Simulation summary

Q: What does transition-state theory on r²SCAN+rVV10 give for the reaction Si2H6(g) → SiH3* + SiH3* (dissociative adsorption; SiH3 goes to the Sb atom and SiH3 to the Al atom) at two bonded surface atoms (bare Al and bare Sb) on clean AlSb(110) (1.61 nm² cell) (remark: this method missed its lab check on barriers)?
A: The log10 of the rate of crossing the barrier in s⁻¹ (from the gas at 1 Torr, per free site, 400 °C) is -4.3, the log10 of the rate of crossing the barrier in s⁻¹ (from the gas at 1 Torr, per free site, 550 °C) is -3.2, the log10 of the rate of crossing the barrier in s⁻¹ (from the gas at 1 Torr, per free site, 700 °C) is -2.3, the log10 of the rate constant of crossing the barrier in s⁻¹ (from the adsorbed state, 400 °C) is 2.2, the log10 of the rate constant of crossing the barrier in s⁻¹ (from the adsorbed state, 550 °C) is 4.1 and the log10 of the rate constant of crossing the barrier in s⁻¹ (from the adsorbed state, 700 °C) is 5.5.

Task: estimate the transition-state theory on ωB97M-V//r²SCAN+rVV10 result for the ligand transfer F* + Zn(CH3)2 → CH3* + ZnF(CH3), which hands CH3 to a top Zr atom (originally bonded to 6 F) on beta-ZrF4 (-111) (cell area 1.80 nm²) (remark: r2SCAN+rVV10 missed its lab check on barriers; the products lie above the transition state).
Answer: log10 of the rate of crossing the barrier in s⁻¹ (from the gas at 1 Torr, per free site, 150 °C) -1.8, log10 of the rate of crossing the barrier in s⁻¹ (from the gas at 1 Torr, per free site, 250 °C) -1.2, log10 of the rate of crossing the barrier in s⁻¹ (from the gas at 1 Torr, per free site, 350 °C) -0.8, log10 of the rate constant of crossing the barrier in s⁻¹ (from the adsorbed state, 150 °C) 3.1, log10 of the rate constant of crossing the barrier in s⁻¹ (from the adsorbed state, 250 °C) 4.7 and log10 of the rate constant of crossing the barrier in s⁻¹ (from the adsorbed state, 350 °C) 5.8

Task: estimate the transition-state theory on RPBE//r²SCAN+rVV10 result for the etch step (*GeH)(*Si)2Si(OH) + HF(g) → (*GeH)(*Si)SiF(OH) + *SiH (HF breaking the Si-Si back bond) on OH/H-terminated Si0.5Ge0.5(100) (OH on dimer Si, H on dimer Ge, on alternate sides of the row) (site Si initially bonded to O (1.66 Å), Si (2.35 Å), Si (2.37 Å) and Ge (2.47 Å), 1.22 nm² cell) (remark: r2SCAN+rVV10 missed its lab check on barriers; one random arrangement of the alloy).
Answer: log10 of the rate of crossing the barrier in s⁻¹ (from the gas at 1 Torr, per free site, 25 °C) -19.4, log10 of the rate of crossing the barrier in s⁻¹ (from the gas at 1 Torr, per free site, 250 °C) -9.9, log10 of the rate of crossing the barrier in s⁻¹ (from the gas at 1 Torr, per free site, 600 °C) -4.7, log10 of the rate constant of crossing the barrier in s⁻¹ (from the adsorbed state, 25 °C) -13.8 and log10 of the rate constant of crossing the barrier in s⁻¹ (from the adsorbed state, 250 °C) -2.4

Task: estimate the transition-state theory on RPBE//r²SCAN+rVV10 result for the etch step (*O)2SiF2 + F(g) → (*O)SiF3 + *O• (F• breaking the Si-O back bond, from the Si side) on α-quartz SiO2(0001) with 9.7 F per nm² (1.44 nm² cell) (remark: r2SCAN+rVV10 missed its lab check on barriers; semilocal DFT tends to lower or remove radicals' barriers).
Answer: log10 of the rate of crossing the barrier in s⁻¹ (from the gas at 1 Torr, per free site, 25 °C) 2.1, log10 of the rate of crossing the barrier in s⁻¹ (from the gas at 1 Torr, per free site, 250 °C) 2.8 and log10 of the rate of crossing the barrier in s⁻¹ (from the gas at 1 Torr, per free site, 600 °C) 3.2

Task: estimate the transition-state theory on RPBE//r²SCAN+rVV10 result for the etch step (*Si)2(*SiI)SiI + HF(g) → (*Si)2SiIF + *SiHI (HF breaking the Si-Si dimer bond) on Si(100)-(2×1), with one I on each dimer atom (1.18 nm² cell) (remark: r2SCAN+rVV10 missed its lab check on barriers; a higher saddle may lie on the way; a lower path may exist; includes the strain of a crowded layer).
Answer: log10 of the rate of crossing the barrier in s⁻¹ (from the gas at 1 Torr, per free site, 25 °C) -40.2, log10 of the rate of crossing the barrier in s⁻¹ (from the gas at 1 Torr, per free site, 250 °C) -21.6 and log10 of the rate of crossing the barrier in s⁻¹ (from the gas at 1 Torr, per free site, 600 °C) -11.7

Task: estimate the transition-state theory on HSE06-D3(BJ)//r²SCAN+rVV10 result for the etch step Cl2(g) → Cl (on a further Ge) + Cl (on a further Ge), with the surface's Ge-Ge and Ge-Ge parted, and Ge-H formed (the first reaction of Cl2 near the Ge-Ge back bond of (*Ge)2GeCl2; once the site has reacted with 1 HCl) on slab of Ge(111) whose top-layer atoms are each capped with one H (in-plane cell area of 1.25 nm²) (remark: r2SCAN+rVV10 missed its lab check on barriers; a lower path may exist; another bond may react more easily; its electronic state is in doubt).
Answer: log10 of the rate of crossing the barrier in s⁻¹ (from the gas at 1 Torr, per free site, 25 °C) -8.2, log10 of the rate of crossing the barrier in s⁻¹ (from the gas at 1 Torr, per free site, 250 °C) -3.3, log10 of the rate of crossing the barrier in s⁻¹ (from the gas at 1 Torr, per free site, 600 °C) -0.5, log10 of the rate constant of crossing the barrier in s⁻¹ (from the adsorbed state, 25 °C) -2.7, log10 of the rate constant of crossing the barrier in s⁻¹ (from the adsorbed state, 250 °C) 3.9 and log10 of the rate constant of crossing the barrier in s⁻¹ (from the adsorbed state, 600 °C) 7.5

Q: What does transition-state theory on HSE06-D3(BJ)//r²SCAN+rVV10 give for the reaction N-WCl4* + N2H4 → N-WCl3(NHNH2)* + HCl (co-reactant's ligand exchange; following N-H* + WCl5 → N-WCl4* + HCl; the grafted W is bonded to one N of the surface; one surface proton has also moved) on β-Si3N4(0001) terminated with 6.0 NH2 and 6.0 NH groups per nm² (surface supercell of 1.50 nm²) (remark: r2SCAN+rVV10 missed its lab check on barriers; a lower path may exist; the products lie above the transition state)?
A: The log10 of the rate of crossing the barrier in s⁻¹ (from the gas at 1 Torr, per free site, 200 °C) is 0.2, the log10 of the rate of crossing the barrier in s⁻¹ (from the gas at 1 Torr, per free site, 300 °C) is 0.6, the log10 of the rate of crossing the barrier in s⁻¹ (from the gas at 1 Torr, per free site, 400 °C) is 0.8, the log10 of the rate constant of crossing the barrier in s⁻¹ (from the adsorbed state, 100 °C) is -1.0, the log10 of the rate constant of crossing the barrier in s⁻¹ (from the adsorbed state, 200 °C) is 2.1 and the log10 of the rate constant of crossing the barrier in s⁻¹ (from the adsorbed state, 300 °C) is 4.1.

Task: estimate the transition-state theory on RPBE//r²SCAN+rVV10 result for the reaction O-H* + Ge2H6 → O-GeH3* + GeH4 (first ligand exchange; GeH3 = germyl) on (-111) surface of monoclinic HfO2, hydroxylated with 2.3 terminal and 2.3 bridging OH per nm² (simulation cell of area 1.31 nm²) (remark: r2SCAN+rVV10 missed its lab check on barriers).
Answer: log10 of the rate of crossing the barrier in s⁻¹ (from the gas at 1 Torr, per free site, 100 °C) -21.2, log10 of the rate of crossing the barrier in s⁻¹ (from the gas at 1 Torr, per free site, 200 °C) -16.7, log10 of the rate of crossing the barrier in s⁻¹ (from the gas at 1 Torr, per free site, 300 °C) -13.7 and log10 of the rate of crossing the barrier in s⁻¹ (from the gas at 1 Torr, per free site, 400 °C) -11.5

Q: What does transition-state theory on RPBE//r²SCAN+rVV10 give for the reaction O-H* + TiBr4 → O-TiBr3* + HBr (first ligand exchange) on hydroxylated anatase TiO2(001), with 4.7 terminal OH per nm² (1.28 nm² cell) (remark: r2SCAN+rVV10 missed its lab check on barriers; a lower path may exist)?
A: The log10 of the rate of crossing the barrier in s⁻¹ (from the gas at 1 Torr, per free site, 100 °C) is -20.8, the log10 of the rate of crossing the barrier in s⁻¹ (from the gas at 1 Torr, per free site, 200 °C) is -16.4, the log10 of the rate of crossing the barrier in s⁻¹ (from the gas at 1 Torr, per free site, 300 °C) is -13.5 and the log10 of the rate of crossing the barrier in s⁻¹ (from the gas at 1 Torr, per free site, 400 °C) is -11.4.

Q: What does transition-state theory on rev-vdW-DF2//r²SCAN+rVV10 give for the etch step CF3I(g) → CF2 (on 1 Ga) + F (on 1 Ga) + I (on 1 P) (CF3I breaking its C-I bond) on GaP(110) at zero adsorbate coverage (cell area 1.25 nm²) (remark: not checked against measurements)?
A: The log10 of the rate of crossing the barrier in s⁻¹ (from the gas at 1 Torr, per free site, 25 °C) is -8.9, the log10 of the rate of crossing the barrier in s⁻¹ (from the gas at 1 Torr, per free site, 250 °C) is -4.3, the log10 of the rate of crossing the barrier in s⁻¹ (from the gas at 1 Torr, per free site, 600 °C) is -1.6, the log10 of the rate constant of crossing the barrier in s⁻¹ (from the adsorbed state, 25 °C) is -6.6, the log10 of the rate constant of crossing the barrier in s⁻¹ (from the adsorbed state, 250 °C) is 1.8 and the log10 of the rate constant of crossing the barrier in s⁻¹ (from the adsorbed state, 600 °C) is 6.3.

Q: What does transition-state theory on ωB97M-V//r²SCAN+rVV10 give for the reaction O-GaEt2* + N2O → O-GaEt(OEt)* + N2 (oxidant's insertion; following O-H* + GaEt3 → O-GaEt2* + C2H6; the grafted Ga is bonded to one O and one OH of the surface) on hydroxylated β-Ga2O3(010) surface (5.8 terminal OH nm⁻², 5.8 bridging OH nm⁻²) (surface supercell of 1.37 nm²) (remark: not checked against measurements)?
A: The log10 of the rate of crossing the barrier in s⁻¹ (from the gas at 1 Torr, per free site, 100 °C) is -24.6, the log10 of the rate of crossing the barrier in s⁻¹ (from the gas at 1 Torr, per free site, 200 °C) is -18.7, the log10 of the rate of crossing the barrier in s⁻¹ (from the gas at 1 Torr, per free site, 300 °C) is -14.9, the log10 of the rate of crossing the barrier in s⁻¹ (from the gas at 1 Torr, per free site, 400 °C) is -12.1, the log10 of the rate constant of crossing the barrier in s⁻¹ (from the adsorbed state, 100 °C) is -19.9 and the log10 of the rate constant of crossing the barrier in s⁻¹ (from the adsorbed state, 200 °C) is -13.0.

Q: What does transition-state theory on RPBE//r²SCAN+rVV10 give for the reaction GeCl2(g) + H* → GeHCl2* (insertion in a surface bond) at a surface Sn atom next to Ge on H-covered Ge(001)-2×1 (2.56 nm² cell) (remark: not checked against measurements)?
A: The log10 of the rate of crossing the barrier in s⁻¹ (from the gas at 1 Torr, per free site, 300 °C) is -7.2, the log10 of the rate of crossing the barrier in s⁻¹ (from the gas at 1 Torr, per free site, 400 °C) is -5.9 and the log10 of the rate of crossing the barrier in s⁻¹ (from the gas at 1 Torr, per free site, 500 °C) is -5.0.